r2SCAN meta-GGA run on EuCoO3 in Pnma finished: magnetic moment = 1.20 μB/atom
r2SCAN meta-GGA run on Rb₂NaVO₄ in No. 113 finished: magnetic moment = 0.00 μB/atom